DFT results

| compound | case | theory | (2+/+) defect level above the top of the valence band [eV] | (2+/+) defect level below the bottom of the conduction band [eV] |
|---|---|---|---|---|
| gallium nitride | Rh_{Ga} center, spin magnetic moments of 0 and 1 μB in charge states +2 and +1, respectively | DD-r2SCAN | 1.03 | 2.66 |